Calculated properties

## baddeleyite-type HfO2, Ag incorporated on the Hf sublattice (Ag_{Hf}), charge -2, spin 1/2, about C1 symmetry, nucleus: O with 2 Hf at 1.97 to 2.07 Å and 1 Ag at 2.07 Å, 2.07 Å from the atom with the most spin
HSE results
net p spin on the atom (in its PAW sphere): 0.093 electrons